Simulation summary

WTe2 (tungsten ditelluride) (#31)
functional: MACE-MPA-0 (machine-learned potential)
remark: doubtful: it includes the strain energy of another functional's geometry
formation enthalpy: -0.1 eV atom⁻¹
experiment: formation enthalpy = -38 kJ/mol (single crystal, 298.15 K, fluorine combustion calorimetry)

HfWS2Te2 (#187), chlorine dopant on a tellurium site, 1 in 8
functional: PBE+D3(BJ)
DOS within ~0.4 eV of E_F: 0.381 states/eV per atom

La2ScInO6 (P21/c)
functional: MACE-MPA-0+D3(BJ) (machine-learned potential)
volume: 14 Å3/atom

AlGa2As3 (#44), (100) slab, 4.1 Å film
functional: MACE-MPA-0 (machine-learned potential)
surface energy γ: 0.6 J m⁻²

ReCoB, (100) film, about 8 Å thick, with Au for the outermost Co
functional: DFT-r2SCAN
work function Φ: 5.3 eV

CGeSi6 (#156)
functional: DFT-r2SCAN
DOS within ~0.4 eV of E_F: 0.088 states/eV per atom

NbZrHf2N4 (#65), neutral carbon in an interstitial position, 32-atom cell
functional: DFT-PBEsol
DOS within ~0.4 eV of E_F: 0.323 states/eV per atom

Mg3H4O5 (#164), antimony dopant on a magnesium site (site 1 of 2), 1 in 12
functional: r2SCAN+D3(BJ)
total spin magnetic moment of the cell: 1.001 μ_B
maximum spin magnetic moment on a single atom: 0.309 μ_B

β-manganese dioxide (#136), neutral vacancy on the oxygen sublattice, 24-atom cell
functional: DFT (LDA)
DOS within ~0.4 eV of E_F: 0.324 states/eV per atom
total spin magnetic moment of the cell: 0.099 μ_B
maximum spin magnetic moment on a single atom: 3.211 μ_B

Zr2IrAuSn2 (R3m)
functional: PET-MAD-S 1.6+D3(BJ) (machine-learned potential)
formation enthalpy: -0.8 eV atom⁻¹

Hg2SSe (#156), (11-20) slab, 8.7 Å film
functional: HSE03
calculated E_g (direct): 1.437 eV

vacancy-ordered double perovskite rubidium hexaiodoplatinate
functional: DFT-PBE
remark: doubtful
directionally averaged hole effective mass (harmonic mean): 0.920 m₀

Si3GeO8 (P2)
functional: DFT-r2SCAN
density: 4.913 g/cm^3
mean nearest-neighbor separation: 1.770 Å
unit cell dimension a: 4.134 Å
unit-cell edge length b: 5.108 Å
lattice parameter c: 4.560 Å
conventional-cell β: 90.65 degrees

zinc blende indium arsenide (#216), (110) slab, 13.1 Å film
functional: DFT-r2SCAN
EA: 4.3 eV
experiment: electron affinity = 4.9 eV (single crystal, (110) face, photoelectric threshold minus gap)

MgZnTe2 (Pmc21), (110) surface, 11.6 Å film
functional: HSE06@PBE
calculated E_g (direct): 2.718 eV

LaAl3 (lanthanum trialuminide), (0001) slab, about 9 Å thick, with In for the outermost Al
functional: DFT-PBEsol
work function Φ: 3.7 eV

WO2 (tungsten dioxide) (#194), two-dimensional structure, 4 layers
functional: DFT-PBE
EA: 5.1 eV

LaB6 (lanthanum hexaboride) (#221), strontium dopant on a lanthanum site, 1 in 8
functional: DFT-r2SCAN
DOS within ~0.4 eV of E_F: 0.126 states/eV per atom

HfPtS4 (P2/m), sheet, 1 layer
functional: DFT-PBEsol
calculated E_g (direct): 1.043 eV

Sn2Si4C5Ge (Pm)
functional: DFT-PBE
unit cell dimension a: 5.907 Å
unit-cell edge length b: 3.327 Å
lattice parameter c: 8.467 Å
density: 4.815 g/cm^3
mean nearest-neighbor separation: 1.975 Å
conventional-cell β: 91.09 degrees

SnSe2 (tin diselenide), two-dimensional structure
functional: DFT (LDA)
VBM depth below vacuum: 6.1 eV

CuSnO2 (#99), two-dimensional structure, 3 layers
functional: DFT-r2SCAN
remark: doubtful
work function Φ: 5.3 eV

beta-Si3N4 (P63/m), O substituting for N (site 2 of 2), 1 in 16
functional: DFT (LDA)
remark: doubtful
total spin magnetic moment of the cell: 0.000 μ_B
maximum spin magnetic moment on a single atom: 0.000 μ_B

Fe2MoB4, (001) slab, about 12 Å thick, with V for the outermost Fe
functional: DFT-PBEsol
DOS within ~0.2 eV of E_F: 0.669 states/eV per atom
spin polarisation in the vicinity of the Fermi level: -19.89 %
maximum spin magnetic moment on a single atom: 0.839 μ_B